First-principles data

Calculations on BeO in the wurtzite structure (stress-free, uniform polarization reversal through the layered hexagonal structure) with r²SCAN yield a spontaneous polarization Ps (half the switched charge along c) of 124.0 μC cm⁻².